According to derived from displacements and Berry phases for the dielectric response (r2SCAN), Sc3VO6 [R-3] has a lowest polar phonon frequency of 300 cm⁻¹.